Computed values

Mo4S7Se (P3m1, trigonal); PBE+D3(BJ); hole effective mass (harmonic mean over directions) 0.958 m_0
AlGaP2 (P3m1, trigonal), uniaxially strained by +0.5% along [0001]; r²SCAN; hole effective mass (harmonic mean over directions) 0.340 m_0; energy difference ΔE with respect to the unstrained lattice 0.288 meV atom⁻¹; uniaxial normal stress (compression negative) 0.897 GPa
dolomite-type SrB2SnO6; GGA-PBE; hole effective mass (harmonic mean over directions) 2.791 m_0
monoclinic MnLi2O3; PBE+U (remark: doubtful); hole effective mass (harmonic mean over directions) 1.987 m_0
gold monoiodide (AuI), 2D form; revPBE+D3(BJ) (remark: doubtful: it relaxed to a cell whose proportions differ from the given one's by over 8%); hole effective mass (harmonic mean over directions) 0.472 m_0; mean 2D Young's modulus 23.65 N/m
MgGeO2 (P4mm, tetragonal), under an applied pressure of 3 GPa; optB88-vdW; hole effective mass (harmonic mean over directions) 1.716 m_0
silver bismuth tetraiodide (AgBiI4) (Imma, orthorhombic), +1.5% shear deformation between [100] and [001]; vdW-DF (remark: doubtful); hole effective mass (harmonic mean over directions) 1.324 m_0
Tl2ClBr (R-3m); GGA-PBE (remark: doubtful); hole effective mass (harmonic mean over directions) 0.388 m_0
SiO2 (P6222), +1.6% biaxial strain in the (10-10) plane; GGA-PBEsol (remark: doubtful); hole effective mass (harmonic mean over directions) 2.960 m_0
Ge3Si3N8 (Pm, monoclinic), uniaxially strained by +0.75% along [100]; GGA-PBEsol (remark: doubtful); hole effective mass (harmonic mean over directions) 1.317 m_0
zinc silicon nitride (ZnSiN2) (R3m, rhombohedral); GGA-PBE; hole effective mass (harmonic mean over directions) 0.528 m_0; G_Hill 90.27 GPa; isotropic Young's modulus in the Voigt–Reuss–Hill (VRH) scheme 229.6 GPa; C11 313.4 GPa; C12 109.8 GPa
Zr2PbBaO6 (Pmm2, orthorhombic), biaxial ε_∥ = -3%, (001) plane; rSCAN (remark: doubtful); hole effective mass (harmonic mean over directions) 0.904 m_0